Calculated properties

formula  space group  case  theory  surface energy per unit area [J/m2]
La4Ni2Zn3  P2/m, monoclinic  (10-1) facet, outermost layer a half layer of Zn, subsurface La  r2SCAN  0.87
Aurivillius-phase Bi2W2O9  Pbcn, orthorhombic  (310) facet, outermost layer O (out of 3 O), subsurface O, W, Bi, O, 2 O, 2 O (out of 3 O) and O  r2SCAN  0.66
LiEu2IrO6  P21/c, monoclinic  (010) facet, outermost layer O, subsurface O  r2SCAN  1.11
alpha-BaZn2As2  -  (001) facet, outermost layer Ba, subsurface As  r2SCAN  0.71
YbMg2Bi2  P-3m1, trigonal  (0001) facet, outermost layer Mg, subsurface Bi  r2SCAN+rVV10  0.65
NbSb2  C2/m  (10-1) surface, ending in Sb over Sb and Nb  r2SCAN  0.89
CeMg  P4/mmm, tetragonal  (001) facet, outermost layer a half layer of Mg, subsurface Ce  r2SCAN  1.01
LaNiSi2  Cmcm, orthorhombic  (110) facet, outermost layer La, subsurface Si  r2SCAN  1.35